DFT results

At the rev-vdW-DF2 level, CH3-precovered (7.4 nm⁻²), Al-terminated RuAl(100) with adsorbed CH4 (1.07 nm² cell) shows a net Bader charge of the adsorbate of -0.01 e, a Δφ on adsorption of -0.01 eV and a largest harmonic frequency of the adsorbed species of 3060 1/cm.
At the ωB97M-V/SMD//B3LYP-D4 level, the second transition state in the aqueous cleavage of the Sb-O bond of Sb(OH)2-OSb(OH)2 (a cluster model of the native oxide of a III-V compound of Sb) by HF (3 further explicit waters, etchant at 1 mol/L, associative path; at this point: 2 H transfers) shows a Wiberg bond index (WBI) for the Sb-O bond to the departing group of 0.49, a partial charge on the central Sb from IAO population analysis of 1.61 e and an IAO charge on the leaving O of -0.99 e.
According to CCSD(T)//ωB97X-D3(BJ), the gas-phase dissociation CHClBr → CHCl + Br (remark: not checked against measurements; a ground state's spin is unsure; spin-contaminated) has a bond cleavage energy at 0 K of 2.91 eV.
At the PBEsol on r2SCAN geometries level, vacancy-mediated migration of Cu in cubic zirconium(IV) carbide (ZrC) in Fm-3m, no. 225 (on C's site, paired with a vacancy of C) (remark: not checked against measurements; activation energies built on it missed their lab check) shows a 3D migration barrier of 2.93 eV and a peak energy of the highest impurity–vacancy exchange step, measured from the most strongly bound impurity–vacancy pair of 1.51 eV.
At the HSE level, a Ga vacancy defect in 3C-gallium monophosphide (in its lowest form at each charge) (remark: not checked against measurements) shows a ΔEf (q = -2, EF = E_VBM) at a hydrostatic volume change ΔV/V0 = -1.5% of -97 meV, a ΔEf (q = -2, EF = E_VBM) at a hydrostatic volume change ΔV/V0 = +1.5% of 74 meV, a ΔEf at +2% biaxial strain in the (001) plane, lowest-energy defect orientation, q = -2, EF = E_VBM of -206 meV, a formation energy at -1% strain under [110] uniaxial stress relative to the unstrained crystal, charge state -2, energetically most favourable orientation, Fermi level at the valence band maximum of -185 meV and a formation energy at +1% strain under [110] uniaxial stress relative to the unstrained crystal, charge state -2, energetically most favourable orientation, Fermi level at the valence band maximum of -60 meV.
At the r2SCAN+rVV10 level, the reaction Pt(MeCp)Me3 → C9H15Pt* + H* (dissociative adsorption) on clean (111) surface of Ir (1.02 nm² cell) shows a TS bond length of the H–C bond that is cleaved of 1.36 Å and a lower bound on the magnitude of the imaginary frequency at the transition state of 620 1/cm.
At the a collision-limit estimate on PBE0-D3(BJ) with Lindemann falloff level, the gas-phase reaction MoOCl3 → MoOCl2 + Cl (remark: not checked against measurements) shows a log10 of the upper-bound rate coefficient in s⁻¹ (300 °C, 100 Pa N2 buffer gas) of -13.9.
At the PBEsol ΔSCF on r2SCAN geometries level, K on Zn's site in wurtzite ZnO in P63mc (charge -1, atom: O with 3 Zn at 1.90 to 1.91 Å and 1 K at 2.42 Å, 2.4 Å from the defect) (remark: such values missed their lab check) shows a binding-energy shift of the O 1s photoemission peak from its position in the defect-free material of -1.18 eV.